Computed values

r2SCAN run on ZrHfO4 (No. 7), tungsten–yttrium complex (W_Hf–Y_Zr), alloy with ordered site occupancy (remark: some electrons of W_Hf–Y_Zr(-7) may be the host's own; W_Hf–Y_Zr(-7) may not be converged) finished: metastable (7-/6-) charge transition level above the VBM = 4.55 eV
HSE06 run on Pd2S3 (No. 59) finished: calculated 1L band gap = 1.41 eV